Computed values

O6 Ru1 Sn1 Sr2 (P4/mmm, #123) was studied in PBE (remark: doubtful: it includes the strain energy of another functional's geometry), where its formation energy equals -1.93 eV per atom.

Within PBEsol, Ti<sub>2</sub>NiAl<sub>3</sub> (Pmm2, no. 25) is found to have a formation energy of -0.43 eV per atom.

InGa<sub>5</sub>P<sub>2</sub>As<sub>4</sub> (Pm, no. 6) was studied in PBE, where its formation energy equals -0.34 eV per atom.

Within PET-MAD-S 1.6 (machine-learned potential), MgZn<sub>3</sub>S<sub>2</sub>Se<sub>2</sub> (P3m1, no. 156) is found to have a formation energy of -1.10 eV per atom.

Ge7Si (P3m1) was studied in MS2 (remark: doubtful: it includes the strain energy of another functional's geometry), where its formation energy equals 0.02 eV per atom.

TaWMo<sub>2</sub>P<sub>4</sub> (P-6m2, no. 187) was studied in WC, where its formation energy equals -0.08 eV per atom.

Within PBEsol, TiMo (Pm-3m, no. 221) is found to have a formation energy of -0.05 eV per atom.

ScInGa2O6 (R3) was studied in PBEsol, where its formation energy equals -2.26 eV per atom.